Computed values

PBEsol gives the (100) facet of Na$_2$FrAsS$_4$ [I$\bar{4}$2m] (14.4 Å thick film) a surface energy γ of 0.25 J m⁻².

PBEsol predicts that Pt replacing Pd (next to 2 Co, 5 Ni and 5 Pd) in Ni$_3$Pd$_3$Co$_2$ [Cm] (1 out of 9) has a N(E) within ~0.4 eV of E$_F$ of 1.260 states/eV per atom, a spin polarisation near the Fermi level of -61.93 %, a M$_{tot}$ per cell of 19.8 Bohr magnetons and a highest spin magnetic moment among all atomic sites of 1.883 Bohr magnetons.

PBEsol predicts that AlZn2SbO6 [R3] has an elastic stiffness constant C$_{44}$ of 88.10 GPa, a VRH Poisson's ratio of 0.295, a polycrystalline longitudinal sound velocity of 7.333 km s⁻¹, a polycrystalline shear wave velocity of 3.956 km s⁻¹ and a θ$_D$ from elastic constants of 607.6 K.

r2SCAN+SOC predicts that MoW$_2$TaP$_4$ [P3m1] has a N(E) within ~0.4 eV of E$_F$ of 0.398 states/eV per atom.

PBEsol predicts that AlRu$_3$Ta$_2$ [P4/mmm] has a lowest ω$_{opt}$(Γ) (< 0 if imaginary) of 86.91 1/cm.

PBEsol predicts that a neutral Pt vacancy (site 4 of 4) in Sc2MnPt9 [P4/mmm] (24-atom cell, from the pure elements) has a formation enthalpy of 1.85 eV.

HSE06 predicts that Cu replacing Mg in MgCa$_2$O$_3$ [P$\bar{3}$m1] (1 out of 4) has a computed highest occupied to lowest unoccupied eigenvalue gap of 2.680 eV, a M$_{tot}$ per cell of 1 Bohr magnetons and a highest spin magnetic moment among all atomic sites of 0.759 Bohr magnetons.

HSE06 predicts that a sheet of SnGeSe$_3$ [P$\bar{3}$1m] (2 ML) has a N(E) within ~0.2 eV of E$_F$ of 0.343 states/eV per atom.

r2SCAN+D4 predicts that a sheet of In$_2$S$_3$ (indium sulfide) has a computed maximum bandgap in the neighbourhood of the Fermi energy of 2.342 eV and a computed highest occupied to lowest unoccupied eigenvalue gap of 2.342 eV.

r²SCAN predicts that the (010) facet of K$_2$N$_2$Cl [C2/m] (10.5 Å thick film) has an electron work function of 1.56 eV.

HSE06 gives the (100) surface of CdGe2O5 [P-1] (9.7 Å film) a computed lowest direct band-gap energy E$_{dir}$ of 3.461 eV.

r²SCAN gives the (100) facet of Ga$_4$InPAs$_4$ [Imm2] (8.1 Å thick film) a surface energy γ of 0.69 J m⁻².

HSE06 predicts that Se replacing Cl in CsClF$_6$ [R$\bar{3}$m] (1 out of 4) (remark: doubtful) has a computed maximum bandgap in the neighbourhood of the Fermi energy of 1.978 eV.

AM05 predicts that Te replacing S in ordered Mg$_{0.75}$Cd$_{0.25}$S [P$\bar{4}$3m] (1 out of 16) has an energy of substitution of 1.15 eV.

LDA gives the (010) facet of ZnHgCdSe$_3$ [Cm] (4.2 Å thick film) (remark: doubtful: it includes the strain energy of another functional's geometry) a surface energy γ of 0.43 J m⁻².

GAM predicts that a (100) film of Zr$_2$Ge (approx. thickness 8 Å, Sb instead of the outermost Ge) has a N(E) within ~0.2 eV of E$_F$ of 1.128 states/eV per atom.

DD-r2SCANH gives ZnSrC$_2$O$_6$ [R$\bar{3}$] a computed maximum bandgap in the neighbourhood of the Fermi energy of 8.360 eV and a computed highest occupied to lowest unoccupied eigenvalue gap of 8.360 eV.

SevenNet-l3i5 (machine-learned potential) predicts that Sc replacing Ti in L21 AlPd$_2$Ti (1 out of 8) has an energy of substitution of -0.78 eV.

N12 predicts that the (010) facet of CdTlBr$_3$ [Pnma] (4.1 Å thick film) (remark: doubtful: it includes the strain energy of another functional's geometry) has a surface energy γ of -0.01 J m⁻².

HSE06 gives the (010) facet of HgCuO$_2$ [C2/m] (7.5 Å thick film) a magnetization M of 0.05 μ_B/atom.

r²SCAN gives Pt7SbS8 [P1] (middle pair) a d$_{min}$(Sb–Sb) of 3.413 angstrom.

r²SCAN predicts that Ge replacing Sb (site 4 of 4) in In$_4$CdSb$_4$S [Cm] (1 out of 12) (remark: doubtful) has a c lattice constant of 18.70 angstrom.

PBEsol predicts that AlMn$_2$Si [I4/mmm] has a volume per atom of 11.9 A^3/atom.

PBEsol predicts that N replacing Sn (next to 2 Si and 2 Sn) in ordered Si$_{0.5}$Sn$_{0.5}$ [P1] (1 out of 16) has an energy of substitution of 0.00 eV.

DD-RSH-CAM gives a neutral Ge-on-Te antisite (next to 1 Ag, 2 Ge and 3 La) in AgLaGeTe$_3$ [P2$_1$/m] (24 atoms per supercell) a computed maximum bandgap in the neighbourhood of the Fermi energy of 0.530 eV and a computed highest occupied to lowest unoccupied eigenvalue gap of 0.228 eV.

LDA predicts that the (100) surface of GaAl2As3 [Pmn21] (6.0 Å film) has an ionization potential (IP) of 5.34 eV.

PBEsol gives Si$_5$CGe$_4$ [I$\bar{4}$] a hole effective mass m$_h$* harmonically averaged over directions of 0.264 m0.

r2SCAN+rVV10 predicts that Zn substituting for Ga in Fe2CoGaC [P2/m] (1 in 6) has a N(E) within ~0.4 eV of E$_F$ of 0.591 states/eV per atom, a spin polarisation near the Fermi level of -40.30 %, a M$_{tot}$ per cell of 31.67 Bohr magnetons and a highest spin magnetic moment among all atomic sites of 2.185 Bohr magnetons.

r2SCAN+D3(BJ) gives the (100) facet of Y$_2$Ba$_2$Ge$_2$O [I4/mmm] (7.0 Å thick film) (remark: doubtful: it includes the strain energy of another functional's geometry) a surface energy γ of 1.18 J m⁻².

PET-OMAD-S (machine-learned potential) gives Zr6AlN [R-3] a modulus of rigidity (Hill average) of 41.70 GPa, an aggregate Young's modulus Y (VRH) of 110.7 GPa, an elastic stiffness constant C$_{11}$ of 167.4 GPa, an elastic stiffness constant C$_{12}$ of 77.70 GPa, an elastic stiffness constant C$_{13}$ of 70.04 GPa and an elastic stiffness constant C$_{33}$ of 189.7 GPa.

PBEsol predicts that MnTiF$_6$ (manganese hexafluorotitanate) [Fm$\bar{3}$m] has a lowest ω$_{opt}$(Γ) (< 0 if imaginary) of -26.67 1/cm.

HSE06 gives the (010) facet of PbS (lead sulfide) [P2$_1$/m] (4.0 Å thick film) a computed electronic band gap of 2.27 eV. Measurements on bulk PbS (NaCl type, Fm-3m) find a band gap of 0.42 eV (300 K, direct).